When rhombohedral Cu3 Ni1 Se3 Te1 in R3m is calculated with MACE-MPA-0 (machine-learned potential), the arithmetic mean of the Voigt and Reuss shear moduli is 11.82 GPa, the modulus of elasticity (Hill average) is 30.24 GPa, the highest Γ-point phonon frequency of the simulation cell is 201.7 cm-1, the ΔH_mix relative to Cu3NiTe4 (P-43m) and Cu3NiSe4 (P-43m) is -8.651 meV/atom, the VRH Poisson's ratio is 0.280 and the longitudinal wave velocity of the polycrystalline aggregate is 2.610 km/s.

We ran DFT (r2SCAN) on a substitutional Cu impurity at the Zn site (next to 4 Ta and 8 Zn) in tetragonal Ta1 Zn3 in P4/mmm (substituted fraction x = 1/24) and found that its a-axis lattice constant is 2.854 angstrom, its c-axis lattice parameter is 7.206 angstrom, its doped-site bond distance d_avg, averaged over the 12 nearest neighbours is 2.731 angstrom and its relative change in volume per atom is -0.567 %.

We ran r²SCAN+SOC on tetragonal Ag1 Cu2 Ga1 S4 in I-42m and found that its N(E) within ~0.4 eV of E_F is 0.607 states/eV per atom.

We ran DFT (r2SCAN) on monoclinic Be1 Cu1 Ga1 Se3 in Cm and found that its V/N is 20.2 Å^3/atom.

When the (100) surface of tetragonal Ge1 Zr2 in I4/mmm (thickness t = 5.8 Å) is calculated with r²SCAN+rVV10, the N(E) within ~0.2 eV of E_F is 1.113 states/eV per atom.

We ran DFT (r2SCAN) on the (110) surface of cubic La1 O6 Os1 Rb2 in Fm-3m (thickness t = 9.0 Å) and found that its vacuum work function is 3.73 eV.

When a substitutional C impurity at the O site in eta-Ti3Cu3O (substituted fraction x = 1/4) is calculated with DFT (r2SCAN), the ΔE_sub is 3.39 eV.

We ran hybrid DFT (HSE06) on the (10-10) surface of TiPd7Cu4 in P-3m1 (3.7 Å film) and found that its vacuum work function is 4.60 eV.

We ran DFT (PBEsol) on orthorhombic Nb1 Si1 Ta1 in Fmmm and found that its N(E) within ~0.2 eV of E_F is 0.618 states/eV per atom, its arithmetic mean of the Voigt and Reuss shear moduli is 111.9 GPa, its modulus of elasticity (Hill average) is 286.1 GPa, its VRH Poisson's ratio is 0.279, its longitudinal wave velocity of the polycrystalline aggregate is 5.890 km/s and its speed of sound (shear waves, polycrystal) is 3.263 km/s.

We ran SevenNet-0 (machine-learned potential) on monoclinic Ag3 Br2 Cl6 Cu1 in Cm (remark: doubtful: it includes the strain energy of another functional's geometry) and found that its formation energy per atom is -0.41 eV atom⁻¹.

We ran HSEsol on tetragonal Hf2 O8 Si1 Ti1 in I-4m2 and found that its calculated largest E_g near the Fermi energy is 5.409 eV and its calculated ε(lowest unoccupied) − ε(highest occupied) is 5.409 eV.

When Au substituting for Cu (5-fold site) in Sr2MgCu3As4 in C222 (1 in 9) is calculated with MACE-MPA-0 (machine-learned potential), the ΔE_sub is 0.19 eV.

When tetragonal Ga2 Rh2 Y1 in P4/nmm is calculated with DFT (r2SCAN), the formation energy per atom is -0.88 eV atom⁻¹.

We ran DFT (r2SCAN) on monoclinic Mo4 Si5 Ti2 in C2/c and found that its a-axis lattice constant is 9.219 angstrom, its b is 16.34 angstrom and its c-axis lattice parameter is 5.037 angstrom.

We ran DFT (r2SCAN) on In4AlAsSb4 in Cm (remark: doubtful: the k-mesh, or the interpolation on it, may be too coarse) and found that its a-axis lattice constant is 7.804 angstrom and its b is 4.544 angstrom.

We ran DFT (r2SCAN) on Hf substituting for Al in AgAlO2 in Pna21 (1 in 8) and found that its a-axis lattice constant is 5.486 angstrom, its b is 7.020 angstrom, its c-axis lattice parameter is 5.503 angstrom, its doped-site bond distance d_avg, averaged over the 4 nearest neighbours is 1.950 angstrom and its relative change in volume per atom is 4.037 %.

When Sn2PN3 in P21 is calculated with DFT (r2SCAN), the mean nearest-neighbor distance d_NN(N) is 1.542 angstrom and the mean nearest-neighbor distance d_NN(P) is 1.711 angstrom.

We ran hybrid DFT (HSE06) on the (100) surface of orthorhombic Bi1 Cu1 F2 S1 in Cmcm (thickness t = 3.8 Å) and found that its calculated E_g^dir is 3.750 eV.

We ran DFT (PBEsol) on NaLi2Au3C6 in R32 and found that its arithmetic mean of the Voigt and Reuss shear moduli is 20.29 GPa, its modulus of elasticity (Hill average) is 51.74 GPa, its highest Γ-point phonon frequency of the simulation cell is 1995 cm-1, its ΔH_mix relative to LiAuC2 (P-6m2) and NaAuC2 (P-6m2) is 1.190 meV/atom and its VRH Poisson's ratio is 0.275.

When a substitutional In impurity at the Hf site in cubic Hf3 La2 O9 in I23 (substituted fraction x = 1/6) is calculated with RS-DDH (remark: doubtful), the calculated largest E_g near the Fermi energy is 2.548 eV.

We ran PET-OMat-S (machine-learned potential) on the (11-20) surface of KNaTeBr6 in P312 (3.7 Å film) and found that its surface energy γ is 0.19 J m-2.

When a substitutional Rb impurity at the Ba site (4-fold site) in monoclinic Ba2 Li1 N4 Re1 in P2_1/m (substituted fraction x = 1/8) is calculated with TASK, the total spin moment per cell is 1 μ_B and the highest spin magnetic moment among all atomic sites is 0.154 μ_B.

We ran DFT (r2SCAN) on tetragonal Si1 Ta2 in I4/mcm and found that its V/N is 16.0 Å^3/atom.

We ran DFT (PBEsol) on the (110) surface of orthorhombic Au1 C1 Zr3 in Cmcm (thickness t = 6.5 Å) and found that its N(E) within ~0.2 eV of E_F is 0.691 states/eV per atom.